Computed values

With HSE12s, we obtain for TaW2MoP4 [#5] a DOS near E_F (about ±0.2 eV) of 0.449 states/eV per atom.

Calculations on Ta3Ru [#225] with OFR2 yield a DOS near E_F (about ±0.2 eV) of 0.600 states/eV per atom and a mean magnitude of the group velocity on the Fermi surface of 5.134 10⁵ m/s.

With GGA-PBEsol, we obtain for NiAg4Sn [#12] a DOS near E_F (about ±0.2 eV) of 0.397 states/eV per atom, a G_VRH of 22.90 GPa, a Young's modulus (Voigt–Reuss–Hill average) of 64.47 GPa, a ν_VRH of 0.408, a longitudinal sound velocity v_l (polycrystalline) of 3.791 km s⁻¹ and a polycrystalline shear wave velocity of 1.496 km s⁻¹.

With DFT-LDA, we obtain for LiCu2Ge [#225] a DOS near E_F (about ±0.2 eV) of 0.221 states/eV per atom, a mean magnitude of the group velocity on the Fermi surface of 11.11 10⁵ m/s, a G_VRH of 49.16 GPa, a Young's modulus (Voigt–Reuss–Hill average) of 129.8 GPa, an elastic stiffness c11 of 142.0 GPa and an elastic stiffness c12 of 109.2 GPa.